Computed values

crystal, symmetry, system, theory, remark, result
gas-phase reaction WO(OH)2F2 + H2O → WO(OH)3F + HF, -, -, transition-state theory with Eckart tunneling on ωB97M-V//ωB97X-D3(BJ), this method missed its lab check on rates, log₁₀ of the second-order rate constant (cm³ molecule⁻¹ s⁻¹) in the infinite-pressure limit at 100 °C -14.9; log₁₀ of the second-order rate constant (cm³ molecule⁻¹ s⁻¹) in the infinite-pressure limit at 200 °C -14.8; log₁₀ of the second-order rate constant (cm³ molecule⁻¹ s⁻¹) in the infinite-pressure limit at 300 °C -14.7; log₁₀ of the second-order rate constant (cm³ molecule⁻¹ s⁻¹) in the infinite-pressure limit at 400 °C -14.6
WC (tungsten carbide), #187, "Ca on the W site (Ca_W), rich limits set by the pure elements or spontaneous vacancies, ignoring other compounds", PBEsol on r2SCAN geometries, not checked against measurements; may not be converged with the cell's size, "Ca impurity formation energy in the W-rich limit, referenced to bulk Ca 5.81 eV; Ca impurity formation energy in the C-rich limit, referenced to bulk Ca 5.32 eV"
stack of two identically oriented BN monolayers gliding from the Ab Bc to the Ab Ca arrangement, -, "under a vertical pressure of 1 GPa, sites lettered from the bottom, anions in capitals", optB86b-vdW, not checked against measurements; this method probably binds layers somewhat too strongly, barrier to relative in-plane translation of the layers 5.70 meV per unit cell; activation energy per unit area for layer sliding 1.045 meV Å⁻²
F on N's site with added H near the interface of SiO2 on the polar faces of GaN, -, "3.2 Å into the GaN from interface 1, the Ga face, (0001), of GaN against SiO2", TASK, one site in one model; an unsure charge correction; its depth differs with its charge; the same calculation in HSE06 missed its lab check, Fermi level position above the GaN VBM where the stable charge state changes between +3 and +1 1.12 eV
AlN (aluminum nitride), -, "Ca–H defect pair (Ca_Al–H_i), charge -1, spin 1/2, about Cs symmetry, nucleus: Al with 4 N at 1.88 to 1.90 Å, 4.02 Å from the atom with the most spin", HSE06, this charge is never the stable one, e²qQ/h of ²⁷Al 2.01 MHz; EFG asymmetry parameter η 0.37; Voronoi spin population of the atom 0.009 electrons; s-projected spin magnetization within the atom's PAW sphere 0.003 electrons; integrated p spin density inside the atomic PAW sphere 0.005 electrons; integrated d spin density inside the atomic PAW sphere 0.001 electrons
W, #229, "Hf_W at the 1/2⟨111⟩ edge dislocation, Burgers vector 1/2⟨111⟩, line along ⟨112⟩, glide plane (110), one defect per 7.7 Å of line", PBEsol, -, nearest-neighbor distance of Hf at the dislocation core 2.78 Å; q_Löwdin(Hf) at the dislocation core -0.01 e; core-centre distance of the minimum-energy site 1.7 Å; percentage excess in Voronoi volume at its preferred site in the pristine core 16.7 %
amorphous In-Ga-Zn oxide (In:Ga:Zn = 3:1:2), -, "In atom (bonded to 5 O and 1 H; to 6 O without the defect; 1.90 Å from the defect) at an O vacancy with one H 3.6 Å away (charge -1; as H on metal; the missing O was bonded to 3 In and 1 Ga; the metals nearest to the vacant site are Zn at 1.5 Å, Ga at 1.6 Å, In at 2.5 Å, Zn at 2.8 Å and Zn at 3.5 Å)", LAK on r2SCAN geometries, "such values missed their lab check, which had only other elements; a learned potential made the glass; it may ionize in a larger cell; metals trap two of the electrons, and in HSE06 such forms are almost never as stable as charge +1", ¹¹⁵In quadrupolar coupling constant C_Q 256 MHz
clean β-Mo2N (001) surface, -, "ordered monolayer of the amine C8H19N (R-NH2 → RNH2*, R = octyl), 3.69 molecules per nm², 2 per cell", rev-vdW-DF2, "not checked against measurements; r2SCAN+rVV10's magnetism here may be an artefact; the uncoated surface has a lower, rebuilt form", reaction energy per molecule relative to the uncoated surface and gas-phase molecules (negative = favorable) -1.74 eV; grafting energy per unit area from the vapour onto the ungrafted surface (negative = favourable) -6.4 eV/nm²